{"formula": "neodymium hexaboride (NdB₆)", "sg": "Pm3̄m", "xc": "PBE", "shear modulus [GPa]": 109, "elastic modulus [GPa]": 271}
{"formula": "ScPd₂Cd", "sg": "Fm3̄m", "xc": "r²SCAN", "shear modulus [GPa]": 25, "elastic modulus [GPa]": 71}
{"formula": "DyGa", "sg": "Cmcm", "xc": "PBE", "shear modulus [GPa]": 41, "elastic modulus [GPa]": 102}
{"formula": "CaLaAu₂Ge₂", "sg": "P3̄m1", "xc": "r²SCAN", "shear modulus [GPa]": 35, "elastic modulus [GPa]": 91}
{"formula": "Th₂SbTe", "sg": "P4/mmm", "xc": "r²SCAN", "shear modulus [GPa]": 50, "elastic modulus [GPa]": 125}
{"formula": "MgAu8Sb", "sg": "P4/m", "xc": "r²SCAN+rVV10", "shear modulus [GPa]": 24.7, "elastic modulus [GPa]": 69.9}
{"formula": "V₅B₂P", "sg": "I4/mcm", "xc": "PBE", "shear modulus [GPa]": 191, "elastic modulus [GPa]": 453}
{"formula": "Y4Zn3Sn4", "sg": "R3m", "case": "no spin", "xc": "r²SCAN", "shear modulus [GPa]": 44, "elastic modulus [GPa]": 109}
{"formula": "MgPdF₆", "sg": "R3̄", "xc": "r²SCAN+rVV10", "shear modulus [GPa]": 35, "elastic modulus [GPa]": 84}
{"formula": "scheelite-type potassium tetraoxorhenate(VII)", "xc": "r²SCAN+rVV10", "shear modulus [GPa]": 16, "elastic modulus [GPa]": 40}
{"formula": "KHgPb", "sg": "P6₃/mmc", "xc": "r²SCAN", "shear modulus [GPa]": 13, "elastic modulus [GPa]": 31}
{"formula": "CoAs₂O₆", "sg": "P3̄1m", "xc": "r²SCAN+U", "shear modulus [GPa]": 86.1, "elastic modulus [GPa]": 221}
{"formula": "Cu3BO3", "sg": "R-3c", "xc": "r²SCAN", "shear modulus [GPa]": 26, "elastic modulus [GPa]": 70}
{"formula": "ZrTaNi", "sg": "Pnma", "xc": "r²SCAN", "shear modulus [GPa]": 45, "elastic modulus [GPa]": 125}
{"formula": "Ta₃Nb₄V", "sg": "Im3̄m", "xc": "r²SCAN", "shear modulus [GPa]": 50, "elastic modulus [GPa]": 137}
{"formula": "Hf4B2O", "sg": "P-3m1", "xc": "r²SCAN", "shear modulus [GPa]": 78.7, "elastic modulus [GPa]": 207}